1. ordered Ba0.5Sr0.5TiO3 in Fm-3m, -2% biaxial strain parallel to (111): CHGNet 0.3.0 (machine-learned potential) E_strained − E_unstrained 10.13 meV per atom, mean biaxial stress (tension positive) -6.559 GPa